First-principles data

At the rev-vdW-DF2 level, an ordered monolayer of the alcohol C18H38O (R-OH → RO* + H*, R = octadecyl, H* on a surface anion) on bare monoclinic HfO2(-111) (remark: not checked against measurements; a small difference, which magnifies errors; at one density or more, protons moved, so the layer isn't quite the equation's product) shows an incremental reaction energy per added molecule (2.29 → 4.58 nm⁻², negative if exothermic) of -2.6 eV.

At the r2SCAN level, fluorine substituting for oxygen in amorphous indium gallium oxide with In:Ga = 1:1 (at an O site originally bonded to Ga at 1.90 Å, Ga at 1.92 Å, In at 2.24 Å, Fermi level at the conduction band minimum, against ½F2 and ½O2) (remark: a learned potential made the glass; not checked against measurements; one site in one model; may include the glass's own relaxation) shows an energy of formation for charge state +1 of -0.98 eV.

At the transition-state theory on r2SCAN+rVV10 level, HfCl4 adsorbed on a full inhibitor layer of pentanenitrile (bound by BuCN → C5H8N* + ½ H2; 2.5 per nm²) on pristine Ru(0001) (1.57 nm² cell) (remark: not checked against measurements; the inhibitors move aside, over an unknown barrier; with estimated vibrations) shows an activation energy for molecular desorption from the Arrhenius equation at 250 °C of 2.22 eV, a log10 of the prefactor of molecular desorption in s⁻¹ at 250 °C of 17.6, a common logarithm of k_des in s⁻¹ for the molecularly adsorbed species leaving intact at 150 °C of -8.9, a common logarithm of k_des in s⁻¹ for the molecularly adsorbed species leaving intact at 250 °C of -3.8 and a common logarithm of k_des in s⁻¹ for the molecularly adsorbed species leaving intact at 350 °C of -0.4.

According to r2SCAN, H_i near the SiO2/4H-SiC interface on the polar c-plane faces (2.4 Å into the 4H-SiC from interface 2, the C face, (000-1), of 4H-SiC against SiO2, bonded to 1 C + 1 Si at charge +1, bonded to 1 C at charge -1) (remark: one site in one model; one charge is only metastable; the same calculation in HSE06 missed its lab check) has an E(+1/0) − EV in terms of the 4H-SiC valence band edge of -0.14 eV.